Simulation summary

TaI5* → TaI4* + I* on Al3Ta(110), Al-terminated, 5.0 C2H5 nm⁻² precoverage, 1.4 nm² cell by rev-vdW-DF2 (remark: the layer rearranges into a higher form than its reference, and a lower one may exist) -> d_TS(Ta-I), breaking bond 3.50 Å, imaginary frequency of the transition state (magnitude, rigid slab) 27 cm⁻¹, total net Bader charge of the adsorbed species in the TS geometry -0.38 e, ΔE_ZPE‡ for the forward reaction -0.01 eV